DFT results

tetragonal Ba3Sc2O5S [#123] by r2SCAN => energy of formation -3.26 eV/atom
tetragonal RbSnBr3 [#127] by r2SCAN+rVV10 => volume 36.6 Å³/atom
Si: silicon with 3 Cu added and 1 Si removed, in charge state +1, structure f1d308 by PBEsol => energy from the start -0.36 eV
hexagonal CuRhO2 [#194], H_i by r2SCAN, against HSE06's band edges => defect's donor level, below the conduction-band bottom 1.78 eV, defect's deepest level, from the nearer band edge 0.47 eV
Be2PoTe [P3m1], gap: HSE06, wavelength: 589, thickness: 500 by r2SCAN+rVV10 with independent particles and HSE06's gap, where absorption reaches 1 per μm (remark: by direct transitions alone, 0.52 eV above the indirect gap) => photon energy at which absorption reaches 1 per μm 3.07 eV
tetragonal RbTlF2 [#129] by r2SCAN+rVV10 => energy of formation -2.35 eV/atom
rosiaite-type MnSb2O6, neutral V_O by r2SCAN+U => change of the net moment by a vacancy 0.00 μB
tetragonal LaPtP [#109] by r2SCAN => density 9.52 g/cm³, energy above competing phases 5 meV/atom, cohesive energy 5.88 eV/atom, states at Fermi level 0.42 per eV per atom